Crystal & Space group & Theory & B$_0$ [GPa] \\
\hline
D022 Al$_3$Nb & I4/mmm & r²SCAN & 136 \\
CuZr$_2$Hf & Cmcm & r²SCAN & 109 \\
Ga$_2$Ge$_2$S$_5$ & Pna2$_1$ & r²SCAN & 31 \\
TiC$_2$O$_6$ & P2$_1$/c & r²SCAN & 37 \\